Calculated properties

Q: What does DFT-r2SCAN give for Cu3 Sr3 Zn8 in Immm?
A: The absorption of a small sphere in water (400 to 700 nm) is 24 μm²/μm³ and the absorption of a small sphere in water (700 to 1350 nm) is 5.2 μm²/μm³.

Task: estimate the DFT-r2SCAN result for Au2 P7 in C2/m.
Answer: electrons per atom (filled shells, Au 5d) 9.6, band centre from the valence band top (filled shells, Au 5d) -4.75 eV, electrons per atom (filled shells, P 3p) 3.4 and band centre from the valence band top (filled shells, P 3p) -5.16 eV

Q: What does r²SCAN+SOC give for Ba1 Cl6 Mg1 Sr1 in P3̄1c?
A: The valence spin splitting is 0.00 meV, the valence spin splitting coefficient α is 0.00 eV Å, the conduction spin splitting is 0.00 meV and the conduction spin splitting coefficient α is 0.00 eV Å.

Task: estimate the DFT-HSE06 result for Al1 Cr1 Ir1 O6 in P4₂nm.
Answer: calculated least direct gap 0.80 eV

Q: What does r²SCAN+rVV10 give for C₃H₉F₅OSiTe in P2₁/c?
A: The nearest neighbours (H–C) is 1.09 Å, the nearest neighbours (Si–O) is 1.72 Å, the nearest neighbours (O–Te) is 1.84 Å and the nearest neighbours (Te–F) is 1.85 Å.

Q: What does r²SCAN+rVV10 give for Ra2SbI in R-3m?
A: The distance to the next valence band is 0.00 eV.

Task: estimate the DFT-r2SCAN result for Ca1 La1 Mg1 O6 Ta1 in Pc.
Answer: elastic constant (C44) 102 GPa, elastic constant (C55) 90.8 GPa, elastic constant (C66) 74.3 GPa, elastic constant (C15) 3.2 GPa, elastic constant (C25) -1.4 GPa and elastic constant (C35) 0.1 GPa

Task: estimate the DFT-r2SCAN result for Al1 Co2 Sn3 Y2 in Cm.
Answer: permittivity at 633 nm (ε1) 6.3 and permittivity at 633 nm (ε2) 22